ωB97X-D3(BJ) predicts that the vapor-phase abstraction reaction of SiCl(CH₃)₃ with chlorine atoms producing SiCl(CH₂)(CH₃)₂ and HCl has a Cl-H distance (new bond in the second product) of 1.28 Å, a Cl-H Mayer bond order (new bond in the second product) of 0.99 and a Hirshfeld charge on the Cl in the second product of -0.13 e.